Calculated properties

- C3N6Y2 (C2/m): optB88-vdW electron effective mass 0.78 m_0
- Bi2NbO8Ta (C2): AM05 electron effective mass 1.32 m_0
- S4Se2Sn3 (Cm): rVV10 (remark: doubtful) electron effective mass 0.33 m_0
- I4KRb2Tl (P2/m): r2SCAN meta-GGA (remark: doubtful) electron effective mass 0.54 m_0